First-principles data

[binary-encounter-Bethe (BEB) theory on Hartree-Fock orbitals with an ωB97M-V threshold] gaseous AuBr, name: gold monobromide (remark: not checked against measurements; its ionization threshold is unsure; Hartree-Fock's electronic state may differ from DFT's): total electron-impact ionization cross section at 10 eV = 0.110 Å², total electron-impact ionization cross section at 12 eV = 0.974 Å², total electron-impact ionization cross section at 15 eV = 2.43 Å², total electron-impact ionization cross section at 20 eV = 4.93 Å², total electron-impact ionization cross section at 30 eV = 7.87 Å², total electron-impact ionization cross section at 50 eV = 9.98 Å²